Within r2SCAN meta-GGA, Al substituting for Ta at the (10-12) twin boundary in WC-type TaN (substituting for Ta 0.2 Å from the boundary plane, one solute atom per 0.69 nm²) (remark: not checked against measurements) is found to have a segregation energy relative to a substitutional site in bulk TaN (negative = favorable segregation) of -1.35 eV.